The (110) facet of Zr3GeO (Cmcm) (10.1-Å-thick slab) was studied in DFT-HSE06, where its work function Φ equals 3.60 eV.
Within DFT-HSE06, a (110) film of Ti3Fe2Pd (about 8 Å thick (on the ordered crystal's own axes), with Ru for the outermost Fe) is found to have a work function Φ of 4.59 eV.
The (100) facet of NaO3 (sodium ozonide) (Imm2) (9.3-Å-thick slab) was studied in DFT-r2SCAN (remark: doubtful: the cells may differ in a second way, such as a distortion that only some of them made, so their differences needn't come from the stated change), where its work function Φ equals 5.45 eV.
The (11-20) surface of FrCrSe2 (R-3m) (3.9 Å film) was studied in r2SCAN+SOC, where its work function Φ equals 3.31 eV.
Within DFT (LDA), a sheet of TaPdTe5 (Cmcm) (1 layer) is found to have a work function Φ of 5.05 eV.
The (110) facet of Cu4Pd5 (I4/mmm) (17.0-Å-thick slab) was studied in DFT-HSE06, where its work function Φ equals 4.94 eV.
Within rev-vdW-DF2, the (001) surface of Rh2Pt (I4/mmm) (11.5 Å film) is found to have a work function Φ of 5.47 eV.
The (110) surface of HfNi2Te3 (C2/m) (11.2 Å film) was studied in DFT-PBEsol, where its work function Φ equals 4.58 eV.